First-principles data

Formula & Case & Method & Highest occupied level of the slab relative to the vacuum level before the reaction [eV] & Lowest unoccupied orbital energy of the unreacted slab on the vacuum scale [eV] & μ$_z$(TS) − μ$_z$(initial surface) per cell with z pointing out of the surface [e Å] \\
\hline
(101) surface of α-cristobalite SiO$_2$ with 4.9 Q³ silanols per nm² & reaction O-H* + Ge(OEt)4 → O-Ge(OEt)3* + EtOH (first ligand exchange), 1.63 nm² surface cell & r2SCAN+rVV10 & -8.31 & -1.60 & 0.44 \\